First-principles data

With WC, we obtain for Na₂HgSiSSe₃ (Cm, No. 8) a mean electron mass of 0.17 m_e. With r²SCAN, we obtain for KAlSeS (C2, No. 5) a mean electron mass of 0.36 m_e. Calculations on Y₃BiO₂S₄ (Cm, No. 8) with LDA yield a mean electron mass of 0.50 m_e. With r²SCAN, we obtain for HfGe₄SiN₈ (R3m, No. 160) a mean electron mass of 0.40 m_e. Calculations on Cu₃ScIn₂O₆ (C2/m, No. 12) with PBEsol (remark: doubtful: it relaxed to a cell whose proportions differ from the given one's by over 8%) yield a mean electron mass of 0.62 m_e. Calculations on SrCdO₂ (P3₁21, No. 152) with vdW-DF3-opt2 yield a mean electron mass of 0.37 m_e. With PBEsol, we obtain for Ba₃SrSn₂Te₆ (Cm, No. 8) a mean electron mass of 0.24 m_e. With mBEEF, we obtain for Ca2TiPbO6 (Fm-3m) a mean electron mass of 0.37 m_e. Calculations on Mg₂HgZn₃Se₆ (P3m1, No. 156) with PBEsol yield a mean electron mass of 0.07 m_e. Calculations on Be2Cd4SeTe5 (P3m1) with r²SCAN yield a mean electron mass of 0.14 m_e. Calculations on MgCd₂Be₂Te₅ (I4̄m2, No. 119) with r2SCAN+SOC yield a mean electron mass of 0.18 m_e. Calculations on Pb2HgS3 (C2/m) with r²SCAN yield a mean electron mass of 0.20 m_e.